We ran LAK on r2SCAN geometries on an O atom (bonded to 3 In and 1 Ga; 3.78 Å from the defect) at interstitial H (charge +1; as a hydroxyl; nearest metals Ga at 2.4 Å, Ga at 2.5 Å, Zn at 2.7 Å, Ga at 3.0 Å and Ga at 3.1 Å) in non-crystalline InGaZnO4 (remark: such values missed their lab check; a learned potential made the glass) and found that its quadrupole coupling C_Q of ¹⁷O is -1.97 MHz. We ran HSE06 on r2SCAN geometries on an O atom (bonded to 3 In and 1 Zn; 3.24 Å from the defect) at an O vacancy holding one H (charge +1; as H on metal; the missing O was bonded to 3 In and 1 Zn; nearest metals In at 1.9 Å, In at 2.5 Å, Zn at 2.6 Å, In at 2.7 Å and In at 3.3 Å) in non-crystalline In–Ga–Zn oxide with [In]:[Ga]:[Zn] = 2:1:1 (remark: such values missed their lab check; a learned potential made the glass; includes a lasting rearrangement of the glass) and found that its quadrupole coupling C_Q of ¹⁷O is 2.60 MHz. When an O atom (bonded to 2 In and 1 Ga; 3.44 Å from the defect) at an O vacancy (charge 0; the missing O was bonded to 2 In and 2 Zn; nearest metals In at 1.7 Å, Zn at 2.1 Å, In at 2.2 Å, Zn at 2.6 Å and Ga at 3.2 Å) in non-crystalline In–Ga–Zn oxide with [In]:[Ga]:[Zn] = 3:1:1 is calculated with DFT-r2SCAN (remark: such values missed their lab check; a learned potential made the glass), the quadrupole coupling C_Q of ¹⁷O is 3.75 MHz and the field-gradient asymmetry η is 0.34. We ran DFT-r2SCAN on an O atom (bonded to 2 In and 2 Zn; to 2 In and 1 Zn without the defect; 3.09 Å from the defect) at an O vacancy (charge 0; the missing O was bonded to 2 In, 1 Ga and 1 Zn; nearest metals Ga at 1.6 Å, In at 1.8 Å, Zn at 2.3 Å, In at 2.7 Å and In at 3.5 Å) in non-crystalline In–Ga–Zn oxide with [In]:[Ga]:[Zn] = 5:1:6 (remark: such values missed their lab check; a learned potential made the glass) and found that its quadrupole coupling C_Q of ¹⁷O is -4.09 MHz and its field-gradient asymmetry η is 0.70.